Simulation summary

amorphous HfO2 film surface with an areal OH density of 6.7/nm², dichlorobis(cyclopentadienyl)hafnium adsorbed on a full inhibitor layer of (dimethylamino)trimethylsilane (bound by SiMe3(NMe2) + H* → SiC3H9* + C2H7N; 2.5 per nm²), 1.19 nm² slab cell, gas phase at 10 Pa
functional: transition-state theory on rev-vdW-DF2//r2SCAN+rVV10
remark: not checked against measurements; one patch of a glass that a learned potential made; with estimated vibrations
log10 of the equilibrium fractional coverage by the intact molecule, ignoring reactions (250 °C): -8.3

am-Al2O3 with a surface OH concentration of 7.2 per nm², surface O atom (bonded to H and 2 Al; donating an H bond to O; 2.5 Å below the adsorbate-free surface's top heavy atom) beside intact adsorbed SiF2, surface coverage 0.90 nm⁻²
functional: r2SCAN on r2SCAN+rVV10 geometries
remark: one small patch, and a learned potential made the glass; the surface is metastable, as it has a lower form; a bond of the surface opens
Bader charge of O (ground state): -1.57 e
Bader charge of O (with the core hole, counting its charge): -0.92 e

single gas-phase pair of neutral S and Sr atoms, different orbitals for different spins, lowest state found
functional: scalar-relativistic PBE0
remark: unlike r2SCAN's
net number of unpaired spins (1.2 Å apart): 0.00

amorphous phase of In-Ga-Zn-O with 2:1:3 cation stoichiometry, Zn atom (neighbours O at 1.87, 1.98, 1.98 and 2.06 Å; nearest metal Zn at 2.60 Å; 4.36 Å from the defect) at interstitial H (charge 0; as H on metal; nearest metals Zn at 1.7 Å, Zn at 1.8 Å, Zn at 2.1 Å, Zn at 3.5 Å and Ga at 3.5 Å)
functional: r²SCAN
remark: a learned potential made the glass; the structure isn't a minimum in HSE06; the isotropic part lacks core polarization; this form is never the stable one in HSE06
isotropic ⁶⁷Zn hyperfine coupling: -31.4 MHz
principal ⁶⁷Zn hyperfine value (smallest in size): -26.2 MHz
principal ⁶⁷Zn hyperfine value (middle in size): -27.3 MHz
principal ⁶⁷Zn hyperfine value (largest in size): -40.7 MHz

C-type O3Y2, point defect W_i
functional: DD-RSH-CAM
remark: a lower state may be missing; a further charge may be stable; this method missed its lab check
highest stable charge: 6 e
lowest stable charge: 0.00 e

Σ5 (001) twist grain boundary in C11b MoSi2
functional: r2SCAN + Landauer transport
remark: this method missed its lab check on pure metals' clean boundaries; sensitive to the cell, as the crystal has few channels; may not be converged
specific resistance: 48.0 fΩ m²
mean electron reflection probability: 85.2 %
Landauer conductance per area: 0.01776 ×10¹⁵ S/m²

H/Si(111) (initially one H atop each surface Si) with 2.6 × 10¹⁴ cm⁻² of the H replaced by Br, recoil ejection of Br from the surface, topmost Br, bonded to 1 surface Si atom, initial velocity along the outward normal, 1.15 nm² supercell, T = 0 K
functional: r²SCAN
remark: this method missed its lab check on differences between elements' cohesive energies
frozen-atom removal energy (to take neutral Br far away with every atom frozen): 3.68 eV

KS2Zr [R-3m, #166], DFT-r2SCAN optimised crystal structure
functional: HSE
remark: the lattice has imaginary phonons at 295 K in one or more functionals
product ρλ of resistivity and mean free path (constant mean free path, along a): 13.9 ×10⁻¹⁶ Ω m²
product ρλ of resistivity and mean free path (constant mean free path, along c): 280 ×10⁻¹⁶ Ω m²
product ρλ of resistivity and mean free path (constant mean free path, from the conductivity's mean over directions): 20.4 ×10⁻¹⁶ Ω m²